First-principles data

DFT-PBEsol run on 4H-SiC, Hf-for-C substitution, 4H polytype, hexagonal (h) C site, neutral, Hf relaxed off the site, like an interstitial beside a vacancy (remark: from a small supercell, whose images affect the defect strongly; rough, as it relaxed to another structure than r2SCAN's; that move may be an artifact of one k-point; rough, as its distortion may be an artifact of one k-point) finished: on-site IFC of Hf (softest axis) = 11.6 eV/Å², on-site force constant of Hf along the intermediate principal axis = 25.5 eV/Å², Hf self-force constant along the stiffest principal axis = 36.6 eV/Å²
hybrid DFT (HSE06) run on Ge, substitutional Hf atom, neutral, Hf relaxed off the site, like an interstitial beside a vacancy (remark: rough, as its electronic state depends on the k-points) finished: on-site IFC of Hf (softest axis) = 10.5 eV/Å², on-site force constant of Hf along the intermediate principal axis = 13.0 eV/Å², Hf self-force constant along the stiffest principal axis = 13.8 eV/Å²